zirconium molybdenum carbide (Zr2MoC) in P-6m2, no. 187 by r2SCAN -> D(E) averaged from about 0.2 eV below to about 0.2 eV above E_F 0.909 states/eV per atom
V4WC4 in I4/m by LDA -> D(E) averaged from about 0.2 eV below to about 0.2 eV above E_F 0.506 states/eV per atom